DFT results

With DFT-PBEsol, we obtain for Sr$_{6}$As$_{3}$ICl$_{2}$ (C2/m, No. 12) a ΔE$_{f}$ of -1.64 eV atom⁻¹. With PET-OMat-S (machine-learned potential), we obtain for Nb5Ge (Cmmm) a ΔE$_{f}$ of -0.16 eV atom⁻¹. Calculations on ordered TiSi$_{0.5}$Ge$_{1.5}$ (Amm2, No. 38) with DFT-HSE06 yield a ΔE$_{f}$ of -0.24 eV atom⁻¹. Calculations on BaCaHgF$_{6}$ (Imm2, No. 44) with DFT-r2SCAN yield a ΔE$_{f}$ of -3.30 eV atom⁻¹. Calculations on Zr2MnB4 (Immm) with r2SCAN+rVV10 yield a ΔE$_{f}$ of -0.54 eV atom⁻¹. Calculations on MoRu3Co2 (P-6m2) with rMS-RPBEl yield a ΔE$_{f}$ of 0.17 eV atom⁻¹. Calculations on K$_{2}$TeCl$_{4}$ (I4/mmm, No. 139) with DFT-PBEsol yield a ΔE$_{f}$ of -1.37 eV atom⁻¹. Calculations on SnMo3S2Se6 (P3m1) with r2SCAN+D3(BJ) yield a ΔE$_{f}$ of -0.57 eV atom⁻¹. With DFT (LDA), we obtain for InSeI (C2/m, No. 12) (remark: doubtful: it includes the strain energy of another functional's geometry) a ΔE$_{f}$ of -0.61 eV atom⁻¹. With DFT (LDA), we obtain for HfNb2Se6 (P-31m) a ΔE$_{f}$ of -1.03 eV atom⁻¹. Calculations on HfCoZn (Cmcm, No. 63) with DFT-PBEsol yield a ΔE$_{f}$ of -0.40 eV atom⁻¹. With DFT (LDA), we obtain for YCuZnAl (R3m, No. 160) a ΔE$_{f}$ of -0.36 eV atom⁻¹. Calculations on LiGaTe2 (P3m1) with DFT-r2SCAN yield a ΔE$_{f}$ of -0.51 eV atom⁻¹. Calculations on NaCaLaBr$_{6}$ (P3, No. 143) with PET-MAD-S 1.6 (machine-learned potential) yield a ΔE$_{f}$ of -2.29 eV atom⁻¹. With DFT (LDA), we obtain for tetragonal BiOI (remark: doubtful: it includes the strain energy of another functional's geometry) a ΔE$_{f}$ of -1.32 eV atom⁻¹. Calculations on NbV$_{2}$ (Fd$\bar{3}$m, No. 227) with RPA@r2SCAN yield a ΔE$_{f}$ of -0.06 eV atom⁻¹. Calculations on KAuSi$_{2}$ (P4/mmm, No. 123) with SevenNet-0 (machine-learned potential) yield a ΔE$_{f}$ of 0.49 eV atom⁻¹. Calculations on ZrVI6 (P-31m) with r2SCAN+D3(BJ) (remark: not the ground state) yield a ΔE$_{f}$ of -1.26 eV atom⁻¹. Calculations on Rb$_{4}$HgP$_{2}$ (R$\bar{3}$m, No. 166) with DFT-r2SCAN yield a ΔE$_{f}$ of -0.47 eV atom⁻¹. With DFT-r2SCAN, we obtain for BaH$_{2}$CdO$_{2}$Cl$_{2}$ (P3m1, No. 156) a ΔE$_{f}$ of -1.73 eV atom⁻¹. With DFT-HSE06, we obtain for CuNbF$_{6}$ (Fm$\bar{3}$m, No. 225) a ΔE$_{f}$ of -2.78 eV atom⁻¹. Calculations on YTaB$_{4}$ (P6/mmm, No. 191) with RPA@r2SCAN yield a ΔE$_{f}$ of -0.78 eV atom⁻¹. With GAM, we obtain for In$_{5}$AlP$_{4}$Sb$_{2}$ (P3m1, No. 156) a ΔE$_{f}$ of 0.06 eV atom⁻¹. With DFT-HSE06, we obtain for Mg$_{5}$TiAl$_{2}$ (C222, No. 21) a ΔE$_{f}$ of 0.02 eV atom⁻¹. With DFT-r2SCAN, we obtain for ZrZnInAl (Pmmm) a ΔE$_{f}$ of -0.41 eV atom⁻¹. Calculations on Sc4Ge2Br3Cl (Cm) with HSE06+D3(BJ) (remark: doubtful: it includes the strain energy of another functional's geometry) yield a ΔE$_{f}$ of -1.66 eV atom⁻¹. With DFT-r2SCAN, we obtain for Be2ZnSSe2 (Cmc21) a ΔE$_{f}$ of -0.97 eV atom⁻¹. With PET-OMat-S (machine-learned potential), we obtain for Cd$_{2}$LaS$_{3}$ (P$\bar{3}$m1, No. 164) (remark: doubtful: it relaxed to a cell whose proportions differ from the given one's by over 8%) a ΔE$_{f}$ of -1.02 eV atom⁻¹. Calculations on In$_{3}$AlAs$_{2}$Sb$_{2}$ (P3m1, No. 156) with r2SCAN+D4 (remark: doubtful: it includes the strain energy of another functional's geometry) yield a ΔE$_{f}$ of -0.27 eV atom⁻¹. Calculations on CsKSeS (P3m1, No. 156) with DFT-PBEsol yield a ΔE$_{f}$ of -0.94 eV atom⁻¹. With DFT-HSE06, we obtain for TaIrSi (F$\bar{4}$3m, No. 216) a ΔE$_{f}$ of -0.93 eV atom⁻¹. Calculations on InGaB2N4 (R3m) with DFT-r2SCAN yield a ΔE$_{f}$ of -0.23 eV atom⁻¹.